Simulation summary

(11-20)-oriented rhombohedral V2AlC surface [R3m, rhombohedral], 5.8 Å thin film by PET-MAD-S 1.6 (machine-learned potential) => surface energy 2.96 J/m2
(110)-oriented tetragonal MgZrNi2Bi2 surface [I-42d, tetragonal], 4.4 Å thin film by PET-OMat-S (machine-learned potential) => surface energy 0.96 J/m2
(100)-oriented orthorhombic LiCe2O3H surface [Immm, orthorhombic], 6.9 Å thin film by PBEsol => surface energy 1.10 J/m2
(101)-oriented tetragonal Ru2ZnO6 surface [P42/mnm, tetragonal], 8.1 Å thin film by PBEsol => surface energy 1.33 J/m2
(100)-oriented orthorhombic MoPt2 surface [Immm, orthorhombic], 9.6 Å thin film by HSE06 (remark: doubtful: it includes the strain energy of another functional's geometry) => surface energy 2.48 J/m2
BaMnCoP2 [I-4m2], (100) surface, 7.6 Å film by r2SCAN+rVV10 (remark: doubtful: it includes the strain energy of another functional's geometry) => surface energy 1.12 J/m2
(010)-oriented monoclinic CsSnF2Br surface [Cm, monoclinic], 10.7 Å thin film by BEEF-vdW (remark: doubtful: it includes the strain energy of another functional's geometry) => surface energy 0.15 J/m2
Pd5Ni7 [C2/m], (100) surface, 17.5 Å film by MEAM (force field) => surface energy 1.61 J/m2
(100)-oriented orthorhombic In2TeMoO8 surface [Cmmm, orthorhombic], 10.1 Å thin film by GAM (remark: doubtful: it includes the strain energy of another functional's geometry) => surface energy 1.24 J/m2
(110)-oriented cubic RuPdZnGa surface [F-43m, cubic], 8.5 Å thin film by r2SCAN+rVV10 => surface energy 2.04 J/m2
(001)-oriented monoclinic TiVO4 surface [P21/m, monoclinic], 17.9 Å thin film by HSE06 => surface energy 0.82 J/m2
(100)-oriented monoclinic Ru2Co3 surface [C2/m, monoclinic], 7.2 Å thin film by r2SCAN => surface energy 2.67 J/m2
CoSn4 [Ccce], (010) surface, 23.0 Å film by PBEsol => surface energy 0.58 J/m2
(100)-oriented tetragonal TaMo6 surface [I4/mmm, tetragonal], 4.7 Å thin film by r2SCAN => surface energy 3.55 J/m2
Au3Ag [I4/mmm], (100) surface, 6.1 Å film by mBEEF (remark: doubtful: it includes the strain energy of another functional's geometry) => surface energy 0.88 J/m2
(100)-oriented tetragonal Mg5La2Sc surface [I4/mmm, tetragonal], 5.0 Å thin film by MACE-MPA-0 (machine-learned potential) => surface energy 0.73 J/m2
(110)-oriented tetragonal Co2NiAg surface [P4mm, tetragonal], 7.3 Å thin film by AM05 (remark: doubtful: it includes the strain energy of another functional's geometry) => surface energy 2.14 J/m2
(11-20)-oriented trigonal RbScGeCl6 surface [P312, trigonal], 10.0 Å thin film by PBEsol => surface energy 0.18 J/m2
(11-20)-oriented trigonal In2Al2N3P surface [P3m1, trigonal], 8.5 Å thin film by TM (remark: doubtful: it includes the strain energy of another functional's geometry) => surface energy 0.53 J/m2
(010)-oriented monoclinic Cs2OsO2F4 surface [C2/m, monoclinic], 9.5 Å thin film by vdW-DF-cx (remark: doubtful: it includes the strain energy of another functional's geometry) => surface energy 0.43 J/m2
In2AlSb3 [Cm], (010) surface, 8.6 Å film by PBEsol => surface energy 0.46 J/m2
Ca2Pd6Sb [C2/m], (001) surface, 12.1 Å film by PBEsol => surface energy 1.18 J/m2
Rb2TlBr3 [Immm], (010) surface, 10.1 Å film by PBEsol => surface energy 0.10 J/m2
(110)-oriented tetragonal FeCoNi surface [P4/mmm, tetragonal], 6.9 Å thin film by optPBE-vdW (remark: doubtful: it includes the strain energy of another functional's geometry) => surface energy 2.44 J/m2
(100)-oriented orthorhombic SrCa2Zn2 surface [Cmmm, orthorhombic], 8.8 Å thin film by r2SCAN+SOC (remark: doubtful: it includes the strain energy of another functional's geometry) => surface energy 0.66 J/m2
(001)-oriented cubic Sr2P surface [Fd-3m, cubic], 12.5 Å thin film by HSE06 (remark: doubtful: it includes the strain energy of another functional's geometry) => surface energy 0.43 J/m2
CaGa4 [C2/m], (010) surface, 12.1 Å film by SCAN+rVV10 (remark: doubtful: it includes the strain energy of another functional's geometry) => surface energy 1.11 J/m2
(010)-oriented orthorhombic BaAg2Te2 surface [Pnma, orthorhombic], 4.6 Å thin film by PET-MAD-S 1.6 (machine-learned potential) => surface energy 0.40 J/m2
Y3Pd2Zn [P-3m1], (10-10) surface, 8.5 Å film by HSE06 (remark: doubtful: it includes the strain energy of another functional's geometry) => surface energy 1.12 J/m2
(11-20)-oriented hexagonal Mo3Ru2Ni surface [P-6m2, hexagonal], 6.8 Å thin film by PBEsol => surface energy 2.91 J/m2
(001)-oriented monoclinic CuGaOS surface [P21/c, monoclinic], 5.9 Å thin film by r2SCAN+SOC (remark: doubtful: it includes the strain energy of another functional's geometry) => surface energy 0.68 J/m2
Ca6Mg2N [Fm-3m], (111) surface, 5.9 Å film by PBEsol => surface energy 0.59 J/m2